{"formula": "clean cubic TaN(100) in a distorted geometry", "case": "surface Ta atom (bonded to 5 N, and to Cl of the adsorbate; 0.6 Å below the adsorbate-free surface's top heavy atom; one of 4 alike) beside reacted SnCl4 (split into Cl2Sn (on Ta) and 2 × Cl (on Ta)), adsorption density 0.65 nm⁻²", "xc": "r2SCAN+rVV10", "remark": "the thin slab distorts; the surface is metastable, as it has a lower form; other products may be lower", "shortest bond length Ta-N [Å]": 2.19, "longest bond length Ta-N [Å]": 2.28, "bond length Ta-Cl (to the adsorbate) [Å]": 2.48}